First-principles data

- Li6SnI8 in Fm-3m: r²SCAN+rVV10 shifted to the HSE06 gap refractive index n (λ → ∞) 2.18, high-frequency dielectric constant 4.76, RI at 589 nm 2.30, constringence 13, direct absorption onset at α = 1 μm⁻¹ 3.42 eV, calculated absorption onset energy minus bandgap 0.35 eV
- Mg4AuIn2 in I4/mmm: DFT-r2SCAN elastic modulus c11 89.4 GPa, elastic modulus c12 32.3 GPa, elastic modulus c13 40.8 GPa, elastic modulus c33 74.3 GPa, elastic modulus c44 23.3 GPa, elastic modulus c66 28.2 GPa
- C20H14I2N4O2 in P-1: DFT-HSE06 calculated VBM–CBM gap 3.17 eV
- Mo2Rh3Pt3 in P-6m2: DFT-r2SCAN CIELAB lightness L* 84, a* value 1, b* coordinate in CIELAB colour space -5, C* 5
- Sb2Te3 in P-3m1: r²SCAN+rVV10 mean net atomic charge of Sb from Bader analysis 0.61 e, mean net atomic charge of Te from Bader analysis -0.41 e
- Sc2Rh4ZnSn in R-3m: DFT-r2SCAN (remark: metallic, and in good metals electrons carry most of the heat) K/G 2.07, longitudinal sound velocity 5.57 km/s, shear-wave speed c_s 3.02 km/s, Debye-averaged speed of sound 3.37 km/s, Debye temperature (Θ_D) 402 K, glass limit of κ_lat 1.0 W/mK
- Tl3UNp2S6 in C2/m: r²SCAN+rVV10 magnetic moment 0.92 μ_B/atom
- Zr7Rh3 in P6_3mc: DFT-r2SCAN real part of the dielectric function at 633 nm -3.4, ε″(633 nm) 23